Simulation summary

[DFT (PBE)] cubic ScN, (001) surface, 13.6 Å slab: electron affinity = 3.56 eV
[DFT (PBEsol)] indium gallium aluminum arsenide InGaAlAs3 (space group #156), As_In (q = 0) center, 24 atoms per supercell, pure elements as reference: formation energy = 1.42 eV